DFT results

compound	case	functional	remark	nuclear quadrupole coupling constant C_Q of ¹⁷O [MHz]
amorphous InGaZnO4 of low density (5.53 g/cm³)	O atom (bonded to 1 In, 1 Ga and 1 Zn; 3.16 Å from the defect) at an O vacancy (charge +2; the missing O was bonded to 1 In, 2 Ga and 1 Zn; nearest metals Ga at 2.1 Å, Ga at 2.2 Å, In at 2.5 Å, Zn at 2.8 Å and Ga at 3.7 Å)	HSE06 on r2SCAN geometries	such values missed their lab check; a learned potential made the glass	5.68